Calculated properties

According to HSEsol, ScGaLi₂O₄ (space group No. 82) has a c33 of 140.7 GPa, a c44 of 57.75 GPa and a Poisson's ratio (Voigt–Reuss–Hill average) of 0.322. According to PET-OMAD-S (machine-learned potential), Ca2Al4SeS7 (space group Pm) has a VRH shear modulus G of 23.81 GPa, a modulus of elasticity (Hill average) of 59.78 GPa, a frequency of the highest optical mode at Γ in the computed cell of 502.3 cm⁻¹, an energy relative to the composition-weighted average of CaAl₂Se₄ and CaAl₂S₄ in their Cccm forms of 4.314 meV atom⁻¹, a Poisson's ratio (Voigt–Reuss–Hill average) of 0.255 and a polycrystalline longitudinal elastic wave velocity vl of 5.189 km/s. At the DFT (r2SCAN) level, SnPt₂Ca₂ (space group No. 71) shows a calculated energy band gap of 0.00 eV. According to DFT-PBEsol, InLa (space group No. 74) has a room-temperature resistivity of 28.1 micro-ohm cm. At the PET-OMAD-S (machine-learned potential) level, Sc3AlN4 (space group C2/m) shows a volume per atom of 10.5 A^3/atom. At the rev-vdW-DF2 level, GaCu₃Mg₄ (space group No. 123) shows an electronic DOS in a window of about ±0.2 eV centered on the Fermi energy of 0.283 states/eV per atom. At the BEEF-vdW level, PtLaC₂ (space group No. 38) (remark: doubtful: it includes the strain energy of another functional's geometry) shows a formation enthalpy of -0.30 eV atom⁻¹. According to PET-MAD-S 1.6 (machine-learned potential), BaSrCaF6 (space group Imm2) has a formation enthalpy of -4.22 eV atom⁻¹. According to MGGAC, Bi₃Mg₄K (space group No. 123) has a hole effective mass (harmonic mean over directions) of 0.394 m_e. At the DFT-PBEsol level, CuAl2-type FeGe₂ (+2.4% biaxial strain parallel to (110)) shows a volume per atom of 14.2 A^3/atom. According to r²SCAN+D3(BJ), CdCaSrI₆ (space group No. 149) has a hole effective mass (harmonic mean over directions) of 0.784 m_e, a frequency of the highest optical mode at Γ in the computed cell of 179.7 cm⁻¹ and an energy relative to the composition-weighted average of Ca₂CdI₆ and Sr₂CdI₆ in their P-31m forms of 1.611 meV atom⁻¹. At the hybrid DFT (HSE06) level, IrRuY (space group No. 74) shows a volume per atom of 17.5 A^3/atom. At the rMS-RPBEl level, YCaB₂O₆ (space group No. 148) shows a formation enthalpy of -2.62 eV atom⁻¹. According to DFT (LDA), BaZnGa2Al (space group I-4m2) (+2% uniaxial strain along [001], other dimensions held) has a calculated energy band gap of 0.00 eV. At the DFT (r2SCAN) level, TlHgAs₃O₆ (space group No. 146) shows an electron effective mass of 0.93 m_e. At the DFT (r2SCAN) level, AlGaIn₄N₆ (space group No. 156) shows a calculated energy band gap of 0.60 eV. At the DFT (r2SCAN) level, AlCoGe (space group No. 129) (+1% biaxial strain parallel to (110)) shows a frequency of the lowest Γ-point optical mode (negative values denote imaginary frequencies) of 143.8 cm⁻¹. At the SevenNet-0 (machine-learned potential) level, ScTiFe4 (space group F-43m) shows an incompressibility of 150 GPa. According to PBEsol+DMFT, NbPtAl (space group F-43m) has a highest long-lived on-site d-electron moment in the paramagnetic (PM) phase of 0.084 μB and a maximum short-time (τ = 0) d-shell moment of 1.738 μB. At the DFT (r2SCAN) level, AlLu₃ (space group No. 221) shows an electronic DOS in a window of about ±0.2 eV centered on the Fermi energy of 0.824 states/eV per atom, an average electron speed at the Fermi level of 4.175 10⁵ m/s, a VRH shear modulus G of 43.10 GPa, a modulus of elasticity (Hill average) of 103.7 GPa, a c11 of 105.0 GPa and a c12 of 34.94 GPa. According to DFT-PBEsol, VAlO₄ (space group No. 216) (remark: without LO-TO splitting) has an ω_max(Γ) of 1016 cm⁻¹. At the vdW-DF-C09 level, TlRbSe (space group No. 160) shows an electron effective mass of 0.68 m_e. According to rSCAN, Ir6SiGe (space group I-42m) has a volume per atom of 14.1 A^3/atom. At the LMBJ level, FeB₂ (space group No. 62) (at 15 gigapascals) shows a calculated min. direct gap of 0.825 eV. According to r²SCAN+D4, RbH (space group No. 194) (remark: without LO-TO splitting) has an ω_max(Γ) of 800 cm⁻¹. At the hybrid DFT (HSE06) level, Al₂PAs (space group No. 11) shows a calculated energy band gap of 0.99 eV. At the DFT (r2SCAN) level, A15 V₃Sb (space group No. 223) (remark: doubtful; without LO-TO splitting) shows an ω_max(Γ) of 278 cm⁻¹. At the hybrid DFT (HSE06) level, MgCdTe2 (space group Amm2) shows a lattice parameter a of 4.659 Å, a b lattice parameter of 9.326 Å, a c of 13.01 Å, a mass density of 4.604 g/cm3, a mean nearest-neighbour distance of 2.816 Å and an average distance from Cd to its 6 nearest neighbors of 3.020 Å. At the hybrid DFT (HSE06) level, SnAl₂Ru₃ (space group No. 164) shows a c33 of 373.3 GPa, a c44 of 130.9 GPa, a Poisson's ratio (Voigt–Reuss–Hill average) of 0.265, a polycrystalline longitudinal elastic wave velocity vl of 6.455 km/s, a transverse elastic wave velocity in the polycrystal of 3.649 km/s and a Debye characteristic temperature from elastic data of 499.4 K. At the DFT (r2SCAN) level, Ga₂PtRhTi₂ (space group No. 187) (+0.8% biaxial strain parallel to (0001)) shows a frequency of the lowest Γ-point optical mode (negative values denote imaginary frequencies) of 52.44 cm⁻¹. At the vdW-DF3-opt2 level, HfNbO4 (space group I-4m2) shows an electronic DOS in a window of about ±0.2 eV centered on the Fermi energy of 0.829 states/eV per atom. At the HISS level, Ga₃AlC₂O₂ (space group No. 42) shows a polycrystalline longitudinal elastic wave velocity vl of 7.632 km/s, a transverse elastic wave velocity in the polycrystal of 4.414 km/s and a Debye characteristic temperature from elastic data of 643.1 K.